Simulation summary

| crystal | case | method | remark | radial force constant k_r between Co and each of its 4 nearest O neighbours [eV/Å²] |
|---|---|---|---|---|
| ZnO (zinc(II) oxide) | Co at the Zn position, charge q = 0, 2S = 3 | DFT (PBEsol) | sensitive to a small gap between the defect's levels | 5.9 |